Computed values

crystal	symmetry	method	volume [Å³/atom]
ScLiO2	R-3m	LDA	12.0